r2SCAN+U predicts that Cr$_3$Mg$_2$O$_8$ (space group P$\bar{1}$, No. 2) has an atomic volume of 10.3 Å^3/atom.
DFT-r2SCAN predicts that MnAg2Au5 (space group I4/mmm) has a DOS at the Fermi level (SOC included) of 0.33 per eV per atom.
r2SCAN+rVV10 predicts that HgPb$_2$Cl$_6$ (space group Pnnm, No. 58) has a lead 6s occupation number per atom of 2.0, a centroid of the occupied Pb 6s PDOS (E$_{VBM}$ = 0) of -6.00 eV, a lead 6p occupation number per atom of 1.2, a mercury 5d occupation number per atom of 10, a centroid of the occupied Hg 5d PDOS (E$_{VBM}$ = 0) of -5.52 eV and a chlorine 3p occupation number per atom of 5.5.
DFT-r2SCAN gives Sn$_2$AuAgSc$_2$ (space group Pm, No. 6) an atomic volume of 22.6 Å^3/atom.
DFT-r2SCAN gives Ga$_4$RhNiY$_2$ (space group Amm2, No. 38) a CIELAB lightness L* of 78, an a* (CIELAB colour) of 3, a b* of 7 and a C* of 8.
r2SCAN+U predicts that Cr$_6$P$_7$O$_{24}$ (space group P2$_1$/m, No. 11) has a ρ of 3.44 g/cm3.
DFT-r2SCAN predicts that PtNiFeMo (space group I$\bar{4}$m2, No. 119) has a plasma frequency of 3.80 eV, a Fermi velocity v$_F$ (rms) of 3.23 ×10⁵ m/s, a ρ$_{0λ}$ product of 12.7 ×10⁻¹⁶ Ω m², a minimum plasma energy ħω_p of 3.36 eV, a largest principal plasma frequency of 4.00 eV and a product of resistivity and electron mean free path along the most favourable axis of 11.3 ×10⁻¹⁶ Ω m².
DFT-r2SCAN gives Sn$_2$PtSc$_2$ (space group C2/m, No. 12) an interband contribution to ε$_2$ at 0.5 eV of 51, an interband contribution to ε$_2$ at 0.75 eV of 37, an interband contribution to ε$_2$ at 1 eV of 22, an interband contribution to ε$_2$ at 1.25 eV of 23, an interband contribution to ε$_2$ at 1.5 eV of 22 and an interband contribution to ε$_2$ at 2 eV of 19.
r2SCAN+U+rVV10 predicts that iron(II) hydrazinium sulfate (space group P$\bar{1}$, No. 2) has a C44 of 10.7 GPa, a C55 of 18.6 GPa, a C66 of 32.7 GPa, a C14 of -1.1 GPa, a C15 of 2.4 GPa and a C16 of -8.6 GPa.
DFT-r2SCAN gives Ga$_{16}$Rh$_7$Hf$_6$ (space group Fm$\bar{3}$m, No. 225) a principal EFG component V$_{zz}$ at the Hf site of 19.1 ×10²¹ V/m², a Hf-site field-gradient asymmetry parameter of 0.00, a Hf quadrupolar coupling constant C$_Q$ (absolute value) of 1558 MHz and a frequency of the uppermost Hf NQR line of 334 MHz.
DFT-r2SCAN predicts that MgVB14 (space group Imma) has a minimum B–B interatomic distance of 1.71 Å, a NN V–B separation of 2.16 Å and a NN Mg–B separation of 2.39 Å.
r2SCAN+rVV10 predicts that HfIn$_4$Te$_4$ (space group R$\bar{3}$, No. 148) has an average atomic basin volume of indium from Bader analysis of 27.7 Å3, an average atomic basin volume of hafnium from Bader analysis of 15.2 Å3 and an average atomic basin volume of tellurium from Bader analysis of 38.5 Å3.
DFT-r2SCAN predicts that SnCoFeTa (space group F$\bar{4}$3m, No. 216) has a NN Fe–Sn separation of 2.65 Å, a NN Ta–Co separation of 2.65 Å and a NN Ta–Fe separation of 2.65 Å.
DFT-r2SCAN predicts that Rh5Zn4Ga (space group P4/mmm) has a maximum ρλ over the transport axes of 13.3 ×10⁻¹⁶ Ω m².
DFT-r2SCAN gives Al$_2$MgLa$_2$ (space group Cmmm, No. 65) a Mg quadrupolar coupling constant C$_Q$ (absolute value) of 2.12 MHz, a frequency of the uppermost Mg NQR line of 0.599 MHz, a principal EFG component V$_{zz}$ at the Al site of 1.95 ×10²¹ V/m², an Al-site field-gradient asymmetry parameter of 0.25, an Al quadrupolar coupling constant C$_Q$ (absolute value) of 6.90 MHz and a frequency of the uppermost Al NQR line of 2.04 MHz.
r2SCAN+rVV10 predicts that rhombohedral As1 Br6 K2 Li1 (space group R-3, no. 148) has a principal EFG component V$_{zz}$ at the K site of 0.91 ×10²¹ V/m², a K-site field-gradient asymmetry parameter of 0.00, a K quadrupolar coupling constant C$_Q$ (absolute value) of 1.33 MHz, a frequency of the uppermost K NQR line of 0.664 MHz, a principal EFG component V$_{zz}$ at the Li site of 0.009 ×10²¹ V/m² and a Li-site field-gradient asymmetry parameter of 0.00.
DFT-r2SCAN gives Rh$_4$Ca$_4$Si$_3$ (space group C2/c, No. 15) a maximum ρλ over the transport axes of 38.3 ×10⁻¹⁶ Ω m².
DFT-r2SCAN predicts that Ag$_6$YSi$_2$ (space group P4/mmm, No. 123) has an average atomic basin volume of yttrium from Bader analysis of 16.0 Å3, an average atomic basin volume of silver from Bader analysis of 18.1 Å3 and an average atomic basin volume of silicon from Bader analysis of 18.5 Å3.
DFT-r2SCAN gives In$_3$Ir$_2$Sr (space group Cmcm, No. 63) a principal EFG component V$_{zz}$ at the Sr site of -8.35 ×10²¹ V/m², a Sr-site field-gradient asymmetry parameter of 0.15, a Sr quadrupolar coupling constant C$_Q$ (absolute value) of 61.6 MHz and a frequency of the uppermost Sr NQR line of 10.2 MHz.
DFT-r2SCAN predicts that InMgSc$_2$N (space group P4/mmm, No. 123) has a Sc-3d N(E$_F$) per eV per Sc atom of 0.20, an In-5s N(E$_F$) per eV per In atom of 0.001, an In-5p N(E$_F$) per eV per In atom of 0.046 and a N-2p N(E$_F$) per eV per N atom of 0.008.
DFT-r2SCAN gives Nb$_8$Ta (space group I4/mmm, No. 139) an avg. Bader charge (Ta) of -0.15 e and an avg. Bader charge (Nb) of 0.02 e.
r2SCAN+U predicts that Li$_2$Fe$_3$P$_4$O$_{14}$ (space group P2$_1$/c, No. 14) has an E$_{hull}$ of 0.0 meV/atom and a ρ of 3.41 g/cm3.
r2SCAN+rVV10 gives C$_{12}$H$_{12}$CuN$_4$O$_4$ (space group C2/c, No. 15) a copper 3d occupation number per atom of 9.3, a centroid of the occupied Cu 3d PDOS (E$_{VBM}$ = 0) of -2.22 eV, a carbon 2p occupation number per atom of 2.6, a centroid of the occupied C 2p PDOS (E$_{VBM}$ = 0) of -5.76 eV, an oxygen 2p occupation number per atom of 4.7 and a centroid of the occupied O 2p PDOS (E$_{VBM}$ = 0) of -4.27 eV.
r2SCAN+rVV10 predicts that Cs2ZnPo2 (space group Ibam) has a principal EFG component V$_{zz}$ at the Cs site of 3.54 ×10²¹ V/m², a Cs-site field-gradient asymmetry parameter of 1, a Cs quadrupolar coupling constant C$_Q$ (absolute value) of 0.293 MHz, a frequency of the uppermost Cs NQR line of 0.056 MHz, a principal EFG component V$_{zz}$ at the Zn site of 0.78 ×10²¹ V/m² and a Zn-site field-gradient asymmetry parameter of 0.74.
DFT-r2SCAN predicts that ZrYB$_4$ (space group Immm, No. 71) has an absorptive part ε$_2$ of the interband dielectric function averaged from 800 to 2500 nm of 9.6.
DFT-r2SCAN gives AlZnON (space group Pca2$_1$, No. 29) an E$_{hull}$ of 65 meV/atom, an energy of cohesion of 4.80 eV atom⁻¹ and a ρ of 4.23 g/cm3.
DFT-r2SCAN predicts that MnPdAs2 (space group Pmn21) has a net magnetic moment μ of 0.89 Bohr magnetons per atom.
DFT-r2SCAN gives TiCo2Cu (space group Fm-3m) an ε$_1$ at 633 nm of 5.2 and an imaginary part of the dielectric constant at a wavelength of 633 nm of 22.
DFT-r2SCAN predicts that IrMo$_3$Ti$_4$ (space group Pmmm, No. 47) has a shear modulus μ of 45.4 GPa, an E-modulus of 127 GPa, a Poisson's ratio of 0.39, a ρ of 9.06 g/cm3, a K of 198 GPa and a universal anisotropy index A^U of 0.60.
r2SCAN+U predicts that cesium nickel fluoride (space group R$\bar{3}$m, No. 166) has a shear modulus μ of 25.7 GPa, an E-modulus of 65.7 GPa, a Poisson's ratio of 0.28, a ρ of 5.09 g/cm3, a K of 49.5 GPa and a universal anisotropy index A^U of 0.15.
r2SCAN+rVV10 gives Tl2TcBr5Cl (space group I4mm) a formation energy from the elements of -0.88 eV atom⁻¹.
r2SCAN+rVV10 gives K2PtCl6-type N$_2$H$_8$ReBr$_6$ a ρ of 4.23 g/cm3.